DFT results

| crystal | symmetry | theory | result |
|---|---|---|---|
| Ga3Pd7 | C2/m, #12 | r²SCAN | plasma frequency 3.81 eV; rms Fermi velocity 5.35 ×10⁵ m/s; resistivity times mean free path 19.5 ×10⁻¹⁶ Ω m²; lowest plasma frequency 2.80 eV; highest plasma frequency 4.50 eV; resistivity times mean free path along best axis 15.4 ×10⁻¹⁶ Ω m² |
| VZr11O24 | P1, #1 | r2SCAN+U | elastic constant (C11) 286 GPa; elastic constant (C12) 160 GPa; elastic constant (C13) 143 GPa; elastic constant (C22) 334 GPa; elastic constant (C23) 138 GPa; elastic constant (C33) 350 GPa |
| RhCuBr6 | C2/m, #12 | r2SCAN+rVV10 | volume 25.7 Å³/atom |
| Co5KS8 | C2/m, #12 | r²SCAN | distance to the next valence band 0.15 eV |
| NpFr5O6 | C2/m, #12 | r2SCAN+rVV10 | formation energy -2.15 eV/atom |
| Cu3Ni9Ta4 | Pmm2, #25 | r²SCAN | interband ε2 (0.5 eV) 31; interband ε2 (0.75 eV) 29; interband ε2 (1 eV) 27; interband ε2 (1.25 eV) 28; interband ε2 (1.5 eV) 29; interband ε2 (2 eV) 25 |
| cesium gadolinium sulfate | P-3, #147 | HSE | calculated least direct gap 7.39 eV |
| Y2CuAs2 | P63/mmc | r²SCAN | states at the Fermi level 0.32 per eV per atom |
| ThK2F6 | P-62m, #189 | r²SCAN | mean Bader basin volume (K) 18.5 Å³; mean Bader basin volume (Th) 16.6 Å³; mean Bader basin volume (F) 14.8 Å³ |
| GeVF4 | Pmn2_1, #31 | r2SCAN+U | site moments (V) 2.22 μB |
| Na3Sc3UTe8 | R-3m | r2SCAN+rVV10 | hole mass (in the ab plane) 0.56 m_e; hole mass (along c) 9.0 m_e |
| Mn2YSi2 | I4/mmm, #139 | r²SCAN | formation energy -0.63 eV/atom |
| Au5Ge2Bi2 | C2/m, #12 | r²SCAN | permittivity at 633 nm (ε1) -9.1; permittivity at 633 nm (ε2) 26 |
| Heusler SnZrCo2 | Fm-3m, #225 | r²SCAN | site moments (Co) 1.25 μB; site moments (Zr) -0.18 μB |
| HgRuS2O8 | P-1, #2 | r²SCAN | hole mass (at 7° from c) 2.2 m_e; hole mass (at 5° from a) 6.3 m_e; hole mass (at 8° from the normal to the ac plane) 13 m_e |
| CaYGa2Al2 | P-3m1 | r²SCAN | reflectance (450 nm) 38 %; reflectance (550 nm) 49 %; reflectance (633 nm) 45 %; reflectance (650 nm) 44 % |
| Cr2Eu2O7 | C2/m, #12 | r2SCAN+U | magnetisation 1.12 T; spin polarisation at Fermi level 100 % |
| RbNiCrCl6 | P312 | r2SCAN+U+rVV10 | electron effective mass 17.00 m_e |
| Pd2YSr | P4/mmm, #123 | r²SCAN | bulk modulus 61 GPa |
| Al2PbGeO6 | C2/c, #15 | r²SCAN | hole mass (along b) 5.0 m_e; hole mass (at 14° from [101]) 5.6 m_e; hole mass (at 16° from [10−1]) 9.1 m_e |
| VMnRuGa | F-43m | r²SCAN | colour CIELAB (L*) 80; colour CIELAB (a*) 2; colour CIELAB (b*) 2; colour CIELAB (C*) 3 |
| HfIn2I2Br4 | C2/m, #12 | r2SCAN + SOC | valence spin splitting 0.00 meV; valence spin splitting coefficient α 0.00 eV Å; conduction split off energy 0.24 eV; conduction spin splitting 0.00 meV; conduction spin splitting coefficient α 0.00 eV Å |
| Sc5SiS5 | C2/m, #12 | r²SCAN | states at the Fermi level per eV per atom of its element (Sc 3d) 0.37; states at the Fermi level per eV per atom of its element (Si 3p) 0.087; states at the Fermi level per eV per atom of its element (S 3p) 0.034 |
| La3RuSn | Pm | r²SCAN | density 6.90 g/cm³ |
| Y4SiSeS2 | P2/m, #10 | r²SCAN | absorption of a small sphere in water (400 to 700 nm) 20 μm²/μm³; absorption of a small sphere in water (700 to 1350 nm) 19 μm²/μm³ |
| InAuPdMg | F-43m, #216 | r²SCAN | electrons per atom (filled shells, Pd 4d) 9.5; band centre from the Fermi level (filled shells, Pd 4d) -3.03 eV; electrons per atom (filled shells, Au 5d) 9.7; band centre from the Fermi level (filled shells, Au 5d) -5.28 eV; electrons per atom (filled shells, In 5s) 1.3; band centre from the Fermi level (filled shells, In 5s) -6.44 eV |
| La12Co6Cu | Im-3 | r²SCAN | volume 27.2 Å³/atom |
| Al4GaRh5 | P4/mmm, #123 | r²SCAN | elastic constant (C11) 348 GPa; elastic constant (C12) 150 GPa; elastic constant (C13) 150 GPa; elastic constant (C33) 348 GPa; elastic constant (C44) 116 GPa; elastic constant (C66) 116 GPa |
| CsAsOF4 | P2_1/c, #14 | r2SCAN + SOC | r2SCAN gap with the coupling 5.05 eV |
| Sr4Ba2As3F2 | I4/mmm, #139 | r2SCAN+rVV10 | states at the Fermi level per eV per atom of its element (Ba 5d) 0.50; states at the Fermi level per eV per atom of its element (Sr 4d) 0.32; states at the Fermi level per eV per atom of its element (As 4s) 0.005; states at the Fermi level per eV per atom of its element (As 4p) 0.049; states at the Fermi level per eV per atom of its element (F 2p) 0.020 |
| C14H18N2S6 | P-1, #2 | r2SCAN+rVV10 shifted to the HSE06 gap | refractive index at 589 nm (at 13° from b) 1.74; refractive index at 589 nm (at 27° from a) 2.07; refractive index at 589 nm (at 18° from c) 5.35 |
| SnAc2Br8 | C2/m, #12 | r2SCAN+rVV10 | volume 33.9 Å³/atom |